Calculated properties

* Ca4Sb2O9 (space group P-3c1): r2SCAN shear modulus 56 GPa, elastic modulus (E) 146 GPa
* GaHg<sub>2</sub>AgTe<sub>4</sub> (space group I-42m, #121): r2SCAN e-ph coupling parameter for 0.1 doped holes per atom using the r²SCAN functional 0.32, logarithmic average frequency of the Eliashberg function α²F(ω) from r2SCAN with 0.1 doped holes per atom 5.5 meV, r2SCAN superconducting transition temperature from anisotropic theory with 0.1 holes per atom 0.0 K, r2SCAN superconducting transition temperature at a doping of 0.1 holes per atom 0.0 K
* α-MoNiO<sub>4</sub>: r2SCAN+U density ρ 4.92 g/cm3, decomposition energy (negative if stable) -61 meV atom⁻¹
* HgAg<sub>2</sub>SI<sub>2</sub> (space group Cmc2<sub>1</sub>, #36), (310) slab: r2SCAN+rVV10 surface formation energy 0.22 J m⁻²
* wurtzite ZnTe (space group P63mc): strained cells' stresses (r2SCAN) longitudinal modulus used as AMSET input 82 GPa
* La3GaO6 (space group Cmc21): r2SCANh (remark: without LO-TO splitting) ω<sub>max</sub>(Γ) 653 cm⁻¹
* ZnCa<sub>2</sub>N<sub>2</sub> (space group I4/mmm, #139): r2SCAN aa component of the lattice thermal conductivity tensor at 300 K (BTE with r2SCAN force constants) 10.64 W m-1 K-1, component of the lattice thermal conductivity tensor along b at 300 K (DFT-r2SCAN, BTE) 10.64 W m-1 K-1, c-axis κ<sub>lat</sub> at 300 K from first-principles Boltzmann transport (r²SCAN) 14.91 W m-1 K-1, Λ at κ<sub>cum</sub>/κ<sub>L</sub> = 0.5 (r2SCAN phonon BTE, 300 K) 28.7 nm, mean κ<sub>lat</sub> at 300 K with no phonon–isotope scattering (r2SCAN phonon BTE) 12.92 W m-1 K-1, 4-phonon to total scattering rate ratio for heat-carrying modes (phonon BTE, r2SCAN, 300 K) 6.1 %
* cubic V<sub>3</sub>Si: r2SCAN minimum Grüneisen parameter of zone-center modes above 50 cm⁻¹ 1.16, Gruneisen parameter of the highest-frequency Gamma-point phonon 2.05, slope of wavenumber versus pressure for the highest mode at the Brillouin zone centre 3.47 cm⁻¹ per GPa, highest zone-centre vibrational wavenumber excluding the longitudinal-optical (LO) shift 348 cm⁻¹, Raman pressure coefficient ∂ω/∂p (highest-frequency Raman line) 2.00 cm⁻¹ per GPa, bulk modulus under hydrostatic pressure 205 GPa
* Zn<sub>2</sub>MgSe<sub>3</sub> (space group Cc, #9): r2SCAN r2SCAN-calculated ε<sub>inf</sub> 5.56
* Pd<sub>2</sub>Sc<sub>7</sub>Te<sub>2</sub> (space group Imm2, #44): r2SCAN (remark: the magnetic order is undecided) magnetic moment per atom 0.06 μB per atom
* ordered Sr<sub>0.75</sub>Ca<sub>0.25</sub>O (space group Pm-3m, #221): r2SCANh ΔH<sub>f</sub> -2.99 eV atom⁻¹
* V<sub>2</sub>CaO<sub>6</sub> (space group Pbcn, #60): r2SCAN ΔH<sub>f</sub> -2.81 eV atom⁻¹; vs experimental value: V2CaO6 (C2/m): formation enthalpy = -2330 kJ/mol (298 K)
* CuPt-ordered Ga<sub>0.5</sub>Al<sub>0.5</sub>As: DD-r2SCANH with spin-orbit coupling bandgap difference (lowest direct − fundamental, DD-r2SCANH) 0.00 eV
* Ag<sub>2</sub>BaSiS<sub>4</sub> (space group I222, #23), (010) slab: r2SCAN+rVV10 ionization potential (IP) 5.26 eV
* Na3AgO2 (space group Ibam): r2SCAN density ρ 4.00 g/cm3, decomposition energy (negative if stable) -32 meV atom⁻¹, energy of cohesion 3.13 eV atom⁻¹
* Cu<sub>4</sub>CaP<sub>2</sub> (space group P2<sub>1</sub>/c, #14): r2SCAN density ρ 5.71 g/cm3, decomposition energy (negative if stable) 34 meV atom⁻¹, energy of cohesion 3.97 eV atom⁻¹, density of states at the Fermi level 0.20 per eV per atom